crystal; case; theory; remark; result
F,H-passivated GaN(10-10) (1 F per outermost Ga, 1 H per outermost N); recoil ejection of GaF from the surface, center-of-mass impulse on GaF along the outward normal, with its Ga atom 1.60 Å below the highest atom and 3 Ga-N bonds to the substrate, cell area 0.99 nm², T = 0 K; r²SCAN molecular dynamics; "not checked against measurements; the threshold for a recoil of one of its atoms alone could be quite different"; "recoil ejection threshold 10.9 eV; threshold recoil energy divided by the unrelaxed removal energy 1.62"
reconstructed amorphous SiO2 with free OH, plus 0.7 HF per nm²; recoil ejection of SiF(OH) from the surface, center-of-mass impulse on SiF(OH) along the outward normal, with its Si atom 1.39 Å below the highest atom and 2 Si-O bonds to the substrate, cell area 1.45 nm², T = 0 K; r²SCAN molecular dynamics; "not checked against measurements; a learned potential made the glass; the threshold for a recoil of one of its atoms alone could be quite different"; ejection threshold energy, Si leaving as SiFO(OH) 18.1 eV
clean TiN(100) after replacing N with 2 O at 2.8 nm⁻²; recoil ejection of TiO3 from the surface, TiO3 kicked as a unit along the outward surface normal, shared ligands included, bound by 3 Ti-N and 8 O-Ti bonds, Ti 1.64 Å below the topmost atom, 0.71 nm² supercell, T = 0 K; r²SCAN molecular dynamics; "not checked against measurements; the threshold for a recoil of one of its atoms alone could be quite different"; "recoil ejection threshold 19.0 eV; threshold recoil energy divided by the unrelaxed removal energy 1.18"
rearranged form of fluorinated β-Ga2O3(010), with terminal F and bridging F; recoil ejection of O from the surface, O bound to the surface by 3 O-Ga bonds and 1.75 Å lower than the top atom of the slab, kicked 25° off the outward normal along a random unobstructed azimuth, 1.37 nm² lateral cell, 0 K; r²SCAN molecular dynamics; not checked against measurements; "recoil ejection threshold 9.77 eV; threshold recoil energy divided by the unrelaxed removal energy 1.22"
clean MgO(100) after replacing O with 2 Cl at 2.8 nm⁻²; recoil ejection of Mg from the surface, 0 K, 1.41 nm² cell, Mg kicked outward along the normal, 1 Mg-O and 3 Mg-Cl bonds to the surface, 0.40 Å below the topmost atom; r²SCAN molecular dynamics; not checked against measurements; "recoil ejection threshold 10.6 eV; threshold recoil energy divided by the unrelaxed removal energy 1.08"
initially clean Cu(111) surface with Cl at a coverage of 9.1 × 10¹⁴ cm⁻²; recoil ejection of Cl from the surface, outermost surface Cl, 3-fold coordinated to Cu, kicked straight out along the normal, lateral cell area 0.66 nm², 0 K; r²SCAN molecular dynamics; "this method missed its lab check on differences between elements' cohesive energies; may be off, as the trajectory didn't conserve energy well"; "recoil ejection threshold 2.88 eV; threshold recoil energy divided by the unrelaxed removal energy 1.08"